First-principles data

Crystal, Symmetry, Case, Functional, Remark, Result
EuGe2-type CaSi2, -, -, RPBE + Boltzmann transport with electron-phonon scattering, the same calculation in r2SCAN missed its lab check on Hall coefficients for a constant mean free path; the functionals disagree on the Hall coefficient's sign, ordinary weak-field Hall coefficient at 295 K (negative if electron-like) (field along a) 7.16 ×10⁻¹⁰ m³/C; ordinary weak-field Hall coefficient at 295 K (negative if electron-like) (field along c) -4.53 ×10⁻¹⁰ m³/C; ordinary weak-field Hall coefficient at 295 K (negative if electron-like) (averaged over directions) 3.26 ×10⁻¹⁰ m³/C; phonon-limited Hall mobility at 295 K (from the means over directions) 12 cm²/(V s)
SrAu2, Imma, "r2SCAN structure, axes a < b < c", HSE06 + Boltzmann transport with a constant mean free path, the same calculation in r2SCAN missed its lab check, ordinary weak-field Hall coefficient at 295 K (negative if electron-like) (field along a) -3.74 ×10⁻¹⁰ m³/C; ordinary weak-field Hall coefficient at 295 K (negative if electron-like) (field along b) -1.96 ×10⁻¹⁰ m³/C; ordinary weak-field Hall coefficient at 295 K (negative if electron-like) (field along c) -3.62 ×10⁻¹⁰ m³/C; ordinary weak-field Hall coefficient at 295 K (negative if electron-like) (averaged over directions) -3.10 ×10⁻¹⁰ m³/C
Bi2Ta3S6, P63/mcm, r2SCAN structure, r²SCAN + Boltzmann transport with a constant mean free path, this method missed its lab check, ordinary weak-field Hall coefficient at 295 K (negative if electron-like) (field along a) 9.39 ×10⁻¹⁰ m³/C; ordinary weak-field Hall coefficient at 295 K (negative if electron-like) (field along c) 27.6 ×10⁻¹⁰ m³/C; ordinary weak-field Hall coefficient at 295 K (negative if electron-like) (averaged over directions) 15.4 ×10⁻¹⁰ m³/C
Hg3Tl, Pm-3m, r2SCAN structure, PBEsol + Boltzmann transport with a constant mean free path, the same calculation in r2SCAN missed its lab check, ordinary weak-field Hall coefficient at 295 K (negative if electron-like) -6.09 ×10⁻¹⁰ m³/C
Mg2Tl, P-62m, r2SCAN structure, HSE06 + Boltzmann transport with a constant mean free path, the same calculation in r2SCAN missed its lab check; a component's sign depends on the scattering that is assumed, ordinary weak-field Hall coefficient at 295 K (negative if electron-like) (field along a) 1.96 ×10⁻¹⁰ m³/C; ordinary weak-field Hall coefficient at 295 K (negative if electron-like) (field along c) -0.943 ×10⁻¹⁰ m³/C; ordinary weak-field Hall coefficient at 295 K (negative if electron-like) (averaged over directions) 0.993 ×10⁻¹⁰ m³/C
Pd5GaAs, P4/mmm, r2SCAN structure, r²SCAN with spin–orbit coupling + Boltzmann transport with a constant relaxation time, the same calculation in r2SCAN missed its lab check on Hall coefficients for a constant mean free path, ordinary weak-field Hall coefficient at 295 K (negative if electron-like) (field along a) 5.84 ×10⁻¹⁰ m³/C; ordinary weak-field Hall coefficient at 295 K (negative if electron-like) (field along c) 1.14 ×10⁻¹⁰ m³/C; ordinary weak-field Hall coefficient at 295 K (negative if electron-like) (averaged over directions) 4.27 ×10⁻¹⁰ m³/C
LiMgPdSn, F-43m, r2SCAN structure, HSE06 + Boltzmann transport with a constant mean free path, the same calculation in r2SCAN missed its lab check, ordinary weak-field Hall coefficient at 295 K (negative if electron-like) 2.55 ×10⁻¹⁰ m³/C
Zr2Sb, I4/mmm, r2SCAN structure, PBEsol + Boltzmann transport with a constant mean free path, the same calculation in r2SCAN missed its lab check; so anisotropic that a polycrystal's value can lie far from the mean, ordinary weak-field Hall coefficient at 295 K (negative if electron-like) (field along a) 3.86 ×10⁻¹⁰ m³/C; ordinary weak-field Hall coefficient at 295 K (negative if electron-like) (field along c) 0.207 ×10⁻¹⁰ m³/C; ordinary weak-field Hall coefficient at 295 K (negative if electron-like) (averaged over directions) 2.64 ×10⁻¹⁰ m³/C
TaRu, P4/mmm, r2SCAN structure, LAK + Boltzmann transport with a constant relaxation time, the same calculation in r2SCAN missed its lab check on Hall coefficients for a constant mean free path; the lattice has imaginary phonons at 295 K in one or more functionals; the mean Hall coefficient's sign depends on the scattering that is assumed, ordinary weak-field Hall coefficient at 295 K (negative if electron-like) (field along a) -0.119 ×10⁻¹⁰ m³/C; ordinary weak-field Hall coefficient at 295 K (negative if electron-like) (field along c) -0.415 ×10⁻¹⁰ m³/C; ordinary weak-field Hall coefficient at 295 K (negative if electron-like) (averaged over directions) -0.218 ×10⁻¹⁰ m³/C
YAu, Cmcm, "r2SCAN structure, axes a < c < b", r²SCAN with spin–orbit coupling + Boltzmann transport with a constant relaxation time, the same calculation in r2SCAN missed its lab check on Hall coefficients for a constant mean free path; the mean Hall coefficient's sign depends on the scattering that is assumed, ordinary weak-field Hall coefficient at 295 K (negative if electron-like) (field along a) -6.78 ×10⁻¹⁰ m³/C; ordinary weak-field Hall coefficient at 295 K (negative if electron-like) (field along b) 1.43 ×10⁻¹⁰ m³/C; ordinary weak-field Hall coefficient at 295 K (negative if electron-like) (field along c) 4.72 ×10⁻¹⁰ m³/C; ordinary weak-field Hall coefficient at 295 K (negative if electron-like) (averaged over directions) -0.211 ×10⁻¹⁰ m³/C
NaAg2, Fd-3m, r2SCAN structure, r²SCAN + Boltzmann transport with a constant relaxation time, this method missed its lab check on Hall coefficients for a constant mean free path, ordinary weak-field Hall coefficient at 295 K (negative if electron-like) -1.07 ×10⁻¹⁰ m³/C
Li7Sn2, Cmmm, "r2SCAN structure, axes c < a < b", HSE06 + Boltzmann transport with a constant mean free path, the same calculation in r2SCAN missed its lab check; a component's sign depends on the scattering that is assumed; so anisotropic that a polycrystal's value can lie far from the mean, ordinary weak-field Hall coefficient at 295 K (negative if electron-like) (field along a) -13.0 ×10⁻¹⁰ m³/C; ordinary weak-field Hall coefficient at 295 K (negative if electron-like) (field along b) -10.5 ×10⁻¹⁰ m³/C; ordinary weak-field Hall coefficient at 295 K (negative if electron-like) (field along c) -16.5 ×10⁻¹⁰ m³/C; ordinary weak-field Hall coefficient at 295 K (negative if electron-like) (averaged over directions) -13.3 ×10⁻¹⁰ m³/C
Hf2GaSb3, P-4m2, r2SCAN structure, HSE06 + Boltzmann transport with a constant relaxation time, the same calculation in r2SCAN missed its lab check on Hall coefficients for a constant mean free path; the mean Hall coefficient's sign depends on the scattering that is assumed; so anisotropic that a polycrystal's value can lie far from the mean, ordinary weak-field Hall coefficient at 295 K (negative if electron-like) (field along a) -4.60 ×10⁻¹⁰ m³/C; ordinary weak-field Hall coefficient at 295 K (negative if electron-like) (field along c) -0.630 ×10⁻¹⁰ m³/C; ordinary weak-field Hall coefficient at 295 K (negative if electron-like) (averaged over directions) -3.27 ×10⁻¹⁰ m³/C
CrGa4, Im-3m, r2SCAN structure, r²SCAN + Boltzmann transport with a constant relaxation time, this method missed its lab check on Hall coefficients for a constant mean free path; the mean Hall coefficient's sign depends on the scattering that is assumed; may not be converged, ordinary weak-field Hall coefficient at 295 K (negative if electron-like) -4.90 ×10⁻¹⁰ m³/C
Zr2Al3, Fdd2, "r2SCAN structure, axes c < a < b", PBEsol + Boltzmann transport with a constant mean free path, the same calculation in r2SCAN missed its lab check; so anisotropic that a polycrystal's value can lie far from the mean, ordinary weak-field Hall coefficient at 295 K (negative if electron-like) (field along a) 5.07 ×10⁻¹⁰ m³/C; ordinary weak-field Hall coefficient at 295 K (negative if electron-like) (field along b) 2.63 ×10⁻¹⁰ m³/C; ordinary weak-field Hall coefficient at 295 K (negative if electron-like) (field along c) 6.84 ×10⁻¹⁰ m³/C; ordinary weak-field Hall coefficient at 295 K (negative if electron-like) (averaged over directions) 4.85 ×10⁻¹⁰ m³/C
HfMoGe, Pnma, "r2SCAN structure, axes b < a < c", r²SCAN with spin–orbit coupling + Boltzmann transport with a constant mean free path, the same calculation in r2SCAN missed its lab check; a component's sign depends on the scattering that is assumed, ordinary weak-field Hall coefficient at 295 K (negative if electron-like) (field along a) 0.686 ×10⁻¹⁰ m³/C; ordinary weak-field Hall coefficient at 295 K (negative if electron-like) (field along b) -5.09 ×10⁻¹⁰ m³/C; ordinary weak-field Hall coefficient at 295 K (negative if electron-like) (field along c) 0.567 ×10⁻¹⁰ m³/C; ordinary weak-field Hall coefficient at 295 K (negative if electron-like) (averaged over directions) -1.28 ×10⁻¹⁰ m³/C
LaAuSb, P63/mmc, r2SCAN structure, r²SCAN + Boltzmann transport with a constant mean free path, "this method missed its lab check; without dispersion, so weakly bound layers or chains may lie too far apart; its Fermi surface is small, so slight doping could change this greatly; the bands' parts of the mean Hall coefficient nearly cancel, so unequal scattering could change even its sign", ordinary weak-field Hall coefficient at 295 K (negative if electron-like) (field along a) 207 ×10⁻¹⁰ m³/C; ordinary weak-field Hall coefficient at 295 K (negative if electron-like) (field along c) 302 ×10⁻¹⁰ m³/C; ordinary weak-field Hall coefficient at 295 K (negative if electron-like) (averaged over directions) 239 ×10⁻¹⁰ m³/C
MgPt5As, P4/mmm, r2SCAN structure, PBEsol + Boltzmann transport with a constant relaxation time, the same calculation in r2SCAN missed its lab check on Hall coefficients for a constant mean free path, ordinary weak-field Hall coefficient at 295 K (negative if electron-like) (field along a) 4.29 ×10⁻¹⁰ m³/C; ordinary weak-field Hall coefficient at 295 K (negative if electron-like) (field along c) 2.08 ×10⁻¹⁰ m³/C; ordinary weak-field Hall coefficient at 295 K (negative if electron-like) (averaged over directions) 3.55 ×10⁻¹⁰ m³/C
Cr3Si-type V3As, -, r2SCAN structure, LAK + Boltzmann transport with a constant mean free path, the same calculation in r2SCAN missed its lab check, ordinary weak-field Hall coefficient at 295 K (negative if electron-like) 8.25 ×10⁻¹⁰ m³/C
B2 PdBe, Pm-3m, r2SCAN structure, HSE06 + Boltzmann transport with a constant mean free path, the same calculation in r2SCAN missed its lab check; the lattice has imaginary phonons at 295 K in one or more functionals; the mean Hall coefficient's sign depends on the scattering that is assumed, ordinary weak-field Hall coefficient at 295 K (negative if electron-like) -1.04 ×10⁻¹⁰ m³/C
Re3Ge7, Cmcm, "r2SCAN structure, axes a < b < c", HSE06 + Boltzmann transport with a constant mean free path, the same calculation in r2SCAN missed its lab check; so anisotropic that a polycrystal's value can lie far from the mean, ordinary weak-field Hall coefficient at 295 K (negative if electron-like) (field along a) -39.7 ×10⁻¹⁰ m³/C; ordinary weak-field Hall coefficient at 295 K (negative if electron-like) (field along b) 1.05 ×10⁻¹⁰ m³/C; ordinary weak-field Hall coefficient at 295 K (negative if electron-like) (field along c) 1.38 ×10⁻¹⁰ m³/C; ordinary weak-field Hall coefficient at 295 K (negative if electron-like) (averaged over directions) -12.4 ×10⁻¹⁰ m³/C
HfBeSi, P63/mmc, r2SCAN structure, r²SCAN with spin–orbit coupling + Boltzmann transport with a constant relaxation time, the same calculation in r2SCAN missed its lab check on Hall coefficients for a constant mean free path; a component's sign depends on the scattering that is assumed, ordinary weak-field Hall coefficient at 295 K (negative if electron-like) (field along a) 51.2 ×10⁻¹⁰ m³/C; ordinary weak-field Hall coefficient at 295 K (negative if electron-like) (field along c) -14.6 ×10⁻¹⁰ m³/C; ordinary weak-field Hall coefficient at 295 K (negative if electron-like) (averaged over directions) 29.3 ×10⁻¹⁰ m³/C
LiCaPb, P-6m2, r2SCAN structure, r²SCAN + Boltzmann transport with a constant mean free path, this method missed its lab check, ordinary weak-field Hall coefficient at 295 K (negative if electron-like) (field along a) 14.3 ×10⁻¹⁰ m³/C; ordinary weak-field Hall coefficient at 295 K (negative if electron-like) (field along c) 15.8 ×10⁻¹⁰ m³/C; ordinary weak-field Hall coefficient at 295 K (negative if electron-like) (averaged over directions) 14.8 ×10⁻¹⁰ m³/C
Lu3Ir2Ge3, Cmcm, "r2SCAN structure, axes a < b < c", LAK + Boltzmann transport with a constant mean free path, the same calculation in r2SCAN missed its lab check; the mean Hall coefficient's sign depends on the scattering that is assumed; so anisotropic that a polycrystal's value can lie far from the mean, ordinary weak-field Hall coefficient at 295 K (negative if electron-like) (field along a) -7.91 ×10⁻¹⁰ m³/C; ordinary weak-field Hall coefficient at 295 K (negative if electron-like) (field along b) 0.914 ×10⁻¹⁰ m³/C; ordinary weak-field Hall coefficient at 295 K (negative if electron-like) (field along c) 2.19 ×10⁻¹⁰ m³/C; ordinary weak-field Hall coefficient at 295 K (negative if electron-like) (averaged over directions) -1.60 ×10⁻¹⁰ m³/C
CaAuIn, Pnma, "r2SCAN structure, axes b < a < c", r²SCAN with spin–orbit coupling + Boltzmann transport with a constant relaxation time, the same calculation in r2SCAN missed its lab check on Hall coefficients for a constant mean free path, ordinary weak-field Hall coefficient at 295 K (negative if electron-like) (field along a) 2.79 ×10⁻¹⁰ m³/C; ordinary weak-field Hall coefficient at 295 K (negative if electron-like) (field along b) -9.20 ×10⁻¹⁰ m³/C; ordinary weak-field Hall coefficient at 295 K (negative if electron-like) (field along c) -5.01 ×10⁻¹⁰ m³/C; ordinary weak-field Hall coefficient at 295 K (negative if electron-like) (averaged over directions) -3.81 ×10⁻¹⁰ m³/C
Mo3S3Br, R-3, r2SCAN structure, HSE06 + Boltzmann transport with a constant relaxation time, the same calculation in r2SCAN missed its lab check on Hall coefficients for a constant mean free path; a component's sign depends on the scattering that is assumed, ordinary weak-field Hall coefficient at 295 K (negative if electron-like) (field along a) 6.79 ×10⁻¹⁰ m³/C; ordinary weak-field Hall coefficient at 295 K (negative if electron-like) (field along c) 8.27 ×10⁻¹⁰ m³/C; ordinary weak-field Hall coefficient at 295 K (negative if electron-like) (averaged over directions) 7.29 ×10⁻¹⁰ m³/C
YGe3, Cmcm, "r2SCAN structure, axes c < a < b", HSE06 + Boltzmann transport with a constant relaxation time, the same calculation in r2SCAN missed its lab check on Hall coefficients for a constant mean free path; so anisotropic that a polycrystal's value can lie far from the mean, ordinary weak-field Hall coefficient at 295 K (negative if electron-like) (field along a) -1.93 ×10⁻¹⁰ m³/C; ordinary weak-field Hall coefficient at 295 K (negative if electron-like) (field along b) 0.309 ×10⁻¹⁰ m³/C; ordinary weak-field Hall coefficient at 295 K (negative if electron-like) (field along c) 1.96 ×10⁻¹⁰ m³/C; ordinary weak-field Hall coefficient at 295 K (negative if electron-like) (averaged over directions) 0.113 ×10⁻¹⁰ m³/C
La6Ge3I5, C2/m, "r2SCAN structure, axes b < c < a", PBEsol + Boltzmann transport with a constant mean free path, "the same calculation in r2SCAN missed its lab check; without dispersion, so weakly bound layers or chains may lie too far apart; so anisotropic that a polycrystal's value can lie far from the mean", ordinary weak-field Hall coefficient at 295 K (negative if electron-like) (averaged over directions) -28.2 ×10⁻¹⁰ m³/C
HfRh3B, Pm-3m, r2SCAN structure, LAK + Boltzmann transport with a constant mean free path, "the same calculation in r2SCAN missed its lab check; its Fermi surface is small, so slight doping could change this greatly; it has a gap, or nearly one, in some functional, so may be no metal; the mean Hall coefficient's sign depends on the scattering that is assumed", ordinary weak-field Hall coefficient at 295 K (negative if electron-like) -289 ×10⁻¹⁰ m³/C
YNb6Sn6, P6/mmm, r2SCAN structure, r²SCAN with spin–orbit coupling + Boltzmann transport with a constant mean free path, the same calculation in r2SCAN missed its lab check, ordinary weak-field Hall coefficient at 295 K (negative if electron-like) (field along a) -6.94 ×10⁻¹⁰ m³/C; ordinary weak-field Hall coefficient at 295 K (negative if electron-like) (field along c) 19.1 ×10⁻¹⁰ m³/C; ordinary weak-field Hall coefficient at 295 K (negative if electron-like) (averaged over directions) 1.74 ×10⁻¹⁰ m³/C
C15 SrPt2, -, r2SCAN structure, r²SCAN + Boltzmann transport with a constant relaxation time, this method missed its lab check on Hall coefficients for a constant mean free path; the mean Hall coefficient's sign depends on the scattering that is assumed, ordinary weak-field Hall coefficient at 295 K (negative if electron-like) 1.42 ×10⁻¹⁰ m³/C
LuRhIn, Pnma, "r2SCAN structure, axes b < a < c", r²SCAN + Boltzmann transport with a constant mean free path, this method missed its lab check; so anisotropic that a polycrystal's value can lie far from the mean, ordinary weak-field Hall coefficient at 295 K (negative if electron-like) (field along a) 4.31 ×10⁻¹⁰ m³/C; ordinary weak-field Hall coefficient at 295 K (negative if electron-like) (field along b) 2.38 ×10⁻¹⁰ m³/C; ordinary weak-field Hall coefficient at 295 K (negative if electron-like) (field along c) 2.45 ×10⁻¹⁰ m³/C; ordinary weak-field Hall coefficient at 295 K (negative if electron-like) (averaged over directions) 3.05 ×10⁻¹⁰ m³/C